First-principles data

We ran DFT-PBEsol on a (100) slab of CaYSe2F in P4/nmm, no. 129 (7.9 Å thick) and found that its surface energy per unit area is 0.64 J m-2.
We ran r2SCAN+rVV10 on neutral S(Se) in Pb4S2SeTe in Pm, no. 6 (32-atom cell, μi = μi(pure element)) and found that its E_f is -0.04 eV.
When a (110) slab of Pd8In in I4/mmm, no. 139 (17.6 Å thick) is calculated with DFT-HSE06, the vacuum work function is 5.02 eV.
When neutral V(Zn) (site 2 of 2) in Cd2HgZn2S5 in Cm, no. 8 (30-atom host supercell) is calculated with DFT-r2SCAN, the mean radial displacement of the defect's first coordination shell (positive outward) is 0.002 angstrom and the greatest distance moved by any host atom is 0.111 angstrom.
We ran DFT-PBEsol on MgBePo2 in P-4m2, no. 115 (remark: doubtful: the cell and its end members may not have kept one structure) and found that its mixing energy relative to BePo and MgPo in the F-43m structure is 55.00 meV atom⁻¹.
When neutral V(Hf) (site 1 of 2) in Hf3ZrO8 in I-42m, no. 121 (24-atom cell, μi = μi(pure element)) is calculated with DFT-r2SCAN, the E_f is 17.03 eV.
We ran DFT-r2SCAN on CrSi2-type TaGe2 and found that its unit cell dimension a is 4.972 angstrom, its lattice parameter c is 6.742 angstrom, its mass density is 11.26 g cm⁻³, its average nearest-neighbour interatomic distance is 2.659 angstrom and its shortest interatomic contact is 2.652 angstrom. As measured, it has a = 4.943 Å (CrSi2 type) and a density of 11.28 g/cm³ (CrSi2 type, pycnometric).
When Li substituting for Au in YbAu4 in C2/m (1 in 24) is calculated with DFT-PBEsol (remark: doubtful: two programs disagree under PBEsol), the density of states N(E) averaged over approximately EF ± 0.4 eV is 3.182 states/eV per atom.